Calculated properties

1. a-InGaZnO4, O atom (bonded to 1 In and 2 Ga; 2.93 Å from the defect) at interstitial H (charge -1; as a hydroxyl; nearest metals Zn at 2.6 Å, Zn at 2.7 Å, In at 2.7 Å, Ga at 3.1 Å and Ga at 3.3 Å): r²SCAN (remark: such values missed their lab check; a learned potential made the glass; metals trap two of the electrons, and in HSE06 such forms are almost never as stable as charge +1; includes a lasting rearrangement of the glass) quadrupole coupling C_Q of ¹⁷O 3.38 MHz, field-gradient asymmetry η 0.43